* cubic Ca2OsH6 (111) surface (#225), thickness t = 12.4 Å: r2SCAN (remark: doubtful: it includes the strain energy of another functional's geometry) surface formation energy 0.60 J/m²
* cubic PtAg3 (111) surface (#221), thickness t = 9.3 Å: MACE-MPA-0 (machine-learned potential) surface formation energy 0.86 J/m²
* monoclinic TiNbGe2Si2 (100) surface (#5), thickness t = 6.5 Å: MACE-MPA-0 (machine-learned potential) surface formation energy 1.70 J/m²
* K2PtCl6-type Rb2WCl6 (111) surface, thickness t = 5.7 Å: PBEsol surface formation energy 0.08 J/m²
* orthorhombic Ti5CN4 (010) surface (#71), thickness t = 4.3 Å: PBE surface formation energy 1.41 J/m²
* monoclinic ordered W0.5Mo0.5Si2 (010) surface (#11), thickness t = 4.5 Å: rSCAN (remark: doubtful: it includes the strain energy of another functional's geometry) surface formation energy 2.26 J/m²
* trigonal Cd2ZnTe3 (11-20) surface (#156), thickness t = 4.5 Å: PBE+D3(BJ) (remark: doubtful: it includes the strain energy of another functional's geometry) surface formation energy 0.33 J/m²
* trigonal B2NP (11-20) surface (#156), thickness t = 8.7 Å: PBE surface formation energy -0.17 J/m²
* M'-yttrium tantalate (010) surface, thickness t = 10.8 Å: PBEsol surface formation energy 0.74 J/m²
* sinoite (disilicon dinitride oxide), (110) facet, thickness t = 9.4 Å: PET-OMat-S+D3(BJ) (machine-learned potential) surface formation energy 2.12 J/m²
* monoclinic Cd3Zn2Se4Te (010) surface (#8), thickness t = 8.6 Å: SCAN (remark: doubtful: it includes the strain energy of another functional's geometry) surface formation energy 0.34 J/m²
* Ir2Se3 (Pbcn), (010) surface, 6.3 Å film: LAK (remark: doubtful: it includes the strain energy of another functional's geometry) surface formation energy 0.88 J/m²
* Cr (Im-3m), (110) surface, 10.0 Å film: ADP (force field) surface formation energy 2.20 J/m²; vs measured: Cr (bcc, Im-3m): mean surface energy = 2.2 J/m²
* Cd2V2O7 (C2/m), (110) surface, 16.6 Å film: r2SCAN surface formation energy 0.54 J/m²
* tetragonal GaPSe4 (100) surface (#82), thickness t = 6.0 Å: revPBE (remark: doubtful: it includes the strain energy of another functional's geometry) surface formation energy 0.27 J/m²
* tetragonal YNi2Si2 (100) surface (#139), thickness t = 5.9 Å: PBEsol surface formation energy 2.02 J/m²
* GaAl3As3Sb (Cm), (010) surface, 10.2 Å film: PBE+D3(BJ) (remark: doubtful: it includes the strain energy of another functional's geometry) surface formation energy 0.85 J/m²
* CsCl-type CoSi (Pm-3m), (110) surface, 11.7 Å film: LDA (remark: doubtful: it includes the strain energy of another functional's geometry) surface formation energy 1.27 J/m²
* NiAs-type nickel bismuthide (11-20) surface, thickness t = 8.2 Å: PBE surface formation energy 0.89 J/m²
* MnP-type zirconium monotelluride (100) surface (#62), thickness t = 11.1 Å: WC (remark: doubtful: it includes the strain energy of another functional's geometry) surface formation energy 1.49 J/m²
* rhombohedral CoRu (11-20) surface (#166), thickness t = 7.7 Å: SevenNet-l3i5 (machine-learned potential) surface formation energy 2.56 J/m²
* Tl2CdGeTe4 (I-42m), (100) surface, 8.3 Å film: PBEsol surface formation energy 0.20 J/m²
* monoclinic SnGeSb2Te5 (010) surface (#8), thickness t = 12.2 Å: PBEsol surface formation energy 0.22 J/m²
* rhombohedral ordered Hg0.8Zn0.2Se (11-20) surface (#160), thickness t = 8.5 Å: RPBE (remark: doubtful: it includes the strain energy of another functional's geometry) surface formation energy 0.10 J/m²